Calculated properties

Task: estimate the mBEEF result for the (110) InP surface (14.5 Å thick).
Answer: electron affinity 4.1 eV
In experiments on the (110) surface of InP (F-43m), the electron affinity is 4.38 eV (single crystal, (110) face, photoelectric threshold minus gap).

Q: What does LDA give for the (001) surface of Pb2O3 (P21/c) (14.4 Å film)?
A: The electron affinity is 5.0 eV.

Q: What does LDA give for the (110) surface of Ag2PdO2 (C2/m) (5.6 Å film)?
A: The electron affinity is 5.6 eV.

Task: estimate the HSEsol+SOC result for the (001) surface of orthorhombic TlO4Cl (Pnma) (7.5 Å film).
Answer: electron affinity 2.6 eV

Task: estimate the r²SCAN result for the (11-20) In4P3As surface (P3m1) (4.2 Å thick).
Answer: electron affinity 3.5 eV

Task: estimate the PBEsol result for the (010) Cs2GeSeTe surface (P2_1/m) (8.8 Å thick).
Answer: electron affinity 2.3 eV

Task: estimate the MS-PBEl result for a (100) slab of InAlO3 (thickness ≈ 10 Å, indices referred to the ordered cell).
Answer: electron affinity 4.6 eV

Q: What does HSE06+D3 give for a two-dimensional (2D) nanosheet of Hf3TiS8 (R-3m) (2-layer)?
A: The electron affinity is 5.3 eV.

Q: What does SG4 give for the (11-20) SrIrCoO6 surface (P312) (5.1 Å thick)?
A: The electron affinity is 5.6 eV.

Task: estimate the optB86b-vdW result for the (100) Mg5STe4 surface (I-4m2) (4.5 Å thick) (remark: doubtful: the cells may differ in a second way, such as a distortion that only some of them made, so their differences needn't come from the stated change).
Answer: electron affinity 3.4 eV

Q: What does PBEsol+D3(BJ) give for the (010) InAl3P3As surface (Cm) (9.9 Å thick)?
A: The electron affinity is 4.5 eV.

Q: What does HISS give for the (10-10) surface of Sc2S3 (R-3c) (5.5 Å film)?
A: The electron affinity is 4.5 eV.

Task: estimate the r²SCAN result for the (110) Cd2SSe surface (I-42d) (8.4 Å thick).
Answer: electron affinity 4.2 eV

Task: estimate the SOGGA result for the (11-20) In3Ga2As2Sb3 surface (R3m) (6.6 Å thick).
Answer: electron affinity 4.5 eV

Task: estimate the HSE06 result for the (010) Ca2LaTaO6 surface (C2/m) (8.8 Å thick) (remark: doubtful: the cells may differ in a second way, such as a distortion that only some of them made, so their differences needn't come from the stated change).
Answer: electron affinity 3.3 eV

Q: What does r2SCAN+rVV10 give for the (010) surface of GaAlBAs3 (Cm) (7.5 Å film)?
A: The electron affinity is 4.4 eV.

Task: estimate the PBEsol result for the (001) InGaAl2O6 surface (C2/c) (7.8 Å thick).
Answer: electron affinity 5.4 eV

Q: What does HSEsol give for the (110) Ag2PdSnF8 surface (P-1) (11.2 Å thick)?
A: The electron affinity is 5.1 eV.

Task: estimate the LDA result for the (100) Ag2CdSiS4 surface (I-42m) (13.8 Å thick).
Answer: electron affinity 5.4 eV

Task: estimate the BEEF-vdW result for a sheet of HfSeHBr (R3m) (2 layers) (remark: doubtful).
Answer: electron affinity 5.3 eV

Task: estimate the SCAN+rVV10 result for a two-dimensional (2D) nanosheet of BiTe2Br4 (P-1) (1 layer thick).
Answer: electron affinity 5.6 eV

Task: estimate the HSE06+D3 result for a two-dimensional (2D) nanosheet of Pb2CdI6 (P-31m) (1 layer thick).
Answer: electron affinity 3.5 eV

Task: estimate the r²SCAN result for the (100) Ga3Al2As5 surface (I-4m2) (4.0 Å thick).
Answer: electron affinity 3.6 eV

Task: estimate the HSE06 result for the (10-10) GaAl2N3 surface (P31m) (4.7 Å thick).
Answer: electron affinity 3.2 eV

Q: What does LDA give for a two-dimensional (2D) nanosheet of BiSbTe3 (P2_1/m) (1 layer thick)?
A: The electron affinity is 4.7 eV.

Task: estimate the rMS-RPBEl result for the (010) In2Ga2N3As surface (Cm) (8.5 Å thick).
Answer: electron affinity 4.3 eV

Q: What does LDA give for the (110) surface of PbSn2S2Se (Cmc21) (11.3 Å film) (remark: doubtful: the cell's symmetry or starting geometry may have kept it from a lower structure)?
A: The electron affinity is 3.8 eV.

Q: What does r²SCAN give for the (010) surface of CaTiF6 (C2/m) (11.6 Å film)?
A: The electron affinity is 4.8 eV.

Q: What does HSE06 give for the (010) TiSi3C4 surface (Cm) (6.3 Å thick)?
A: The electron affinity is 3.3 eV.

Task: estimate the LDA result for the (001) surface of Tl2CO3 (C2/m) (12.8 Å film).
Answer: electron affinity 3.1 eV

Q: What does HSEsol give for the (100) CsPb2F5 surface (I4/mmm) (4.7 Å thick) (remark: doubtful: the cells may differ in a second way, such as a distortion that only some of them made, so their differences needn't come from the stated change)?
A: The electron affinity is 0.9 eV.

Q: What does HSE06 give for the (010) SnSiGe2 surface (Pmc2_1) (film thickness: 14.2 Å, termination: H)?
A: The electron affinity is 3.6 eV.